Simulation summary

Compound, Space group, System, Theory, Result
TiFe₂Al, #123, -, LDA, minimum optical phonon frequency ω_min at the Γ point (imaginary modes negative) 199.9 cm-1
Al₂CsAgO₄, #187, -, SevenNet-l3i5 (machine-learned potential), minimum optical phonon frequency ω_min at the Γ point (imaginary modes negative) -63.27 cm-1
Ti₆IrBi, #200, -, PBEsol, minimum optical phonon frequency ω_min at the Γ point (imaginary modes negative) 95.60 cm-1
KTlGe2H6, Pm, -, PBEsol, "minimum optical phonon frequency ω_min at the Γ point (imaginary modes negative) 43.98 cm-1; orientationally averaged electronic relative permittivity ε_r,∞ 5.965; directionally averaged long-wavelength refractive index 2.442"
In₂WO₆, #121, -, LDA, minimum optical phonon frequency ω_min at the Γ point (imaginary modes negative) 69.60 cm-1
LaTi7O12, Im-3, -, MACE-MPA-0 (machine-learned potential), minimum optical phonon frequency ω_min at the Γ point (imaginary modes negative) -214.7 cm-1
Hf₂Ni₃Cu₃, #155, -, MACE-MPA-0 (machine-learned potential), minimum optical phonon frequency ω_min at the Γ point (imaginary modes negative) 59.04 cm-1
TiFe₂CoNi, #99, -, PET-OMat-S (machine-learned potential), minimum optical phonon frequency ω_min at the Γ point (imaginary modes negative) 77.42 cm-1
Ti₂Ta₂Ru₂Co₃Ni₃, #1, -, MACE-MPA-0 (machine-learned potential), minimum optical phonon frequency ω_min at the Γ point (imaginary modes negative) 33.52 cm-1
Au₃Ni₅, #119, -, MACE-MPA-0 (machine-learned potential), minimum optical phonon frequency ω_min at the Γ point (imaginary modes negative) 76.41 cm-1
TiCo₅Pt₄, #123, -, PET-OMat-S (machine-learned potential), minimum optical phonon frequency ω_min at the Γ point (imaginary modes negative) 56.37 cm-1
Zr₃Co₂Cu, #123, -, MACE-MPA-0 (machine-learned potential), minimum optical phonon frequency ω_min at the Γ point (imaginary modes negative) 46.35 cm-1
Ag₂In₂S₃Te, #5, -, r2SCAN, minimum optical phonon frequency ω_min at the Γ point (imaginary modes negative) 26.41 cm-1
Zr₂ZnO, #63, -, SevenNet-l3i5 (machine-learned potential), minimum optical phonon frequency ω_min at the Γ point (imaginary modes negative) 68.40 cm-1
Cd₃Hg₂SeTe₄, #160, -, SevenNet-0 (machine-learned potential), minimum optical phonon frequency ω_min at the Γ point (imaginary modes negative) 16.09 cm-1
AsCl₃, #148, at 6 GPa, HSE06+D3, minimum optical phonon frequency ω_min at the Γ point (imaginary modes negative) 78.83 cm-1